K2Sr3Mn2(P2O7)3 [P21] was studied in r2SCAN+U, where its number of electrons in occupied 3p states per K atom equals 6.0, its DOS-weighted average of E − E_VBM over occupied K 3p states equals -12.01 eV, its number of electrons in occupied 3d states per Mn atom equals 5.2, its DOS-weighted average of E − E_VBM over occupied Mn 3d states equals -1.98 eV, its number of electrons in occupied 3p states per P atom equals 1.1 and its DOS-weighted average of E − E_VBM over occupied P 3p states equals -6.01 eV.